DFT results

crystal & symmetry & theory & result \\
\hline
Cs2LuScS4 & P-3m1 & hybrid DFT (HSE06) & calculated smallest direct band-gap energy Eg,dir 3.71 eV; calculated band gap in the presence of spin-orbit coupling 2.75 eV \\
trigonal Li3Cu4Ga2 & P-3m1 & DFT (r2SCAN) & D(EF) 0.28 per eV per atom \\